Calculated properties

We ran r2SCAN+D3(BJ) on HfZrSe₂Te₂ (C2/m) ((100) biaxial strain, ε = -0.8%) and found that its a is 14.65 angstrom, its unit cell dimension b is 3.841 angstrom, its lattice parameter c is 6.642 angstrom, its theoretical density is 6.698 g/cm3, its mean nearest-neighbour distance is 2.736 angstrom and its minimum first-shell distance around Hf is 2.663 angstrom.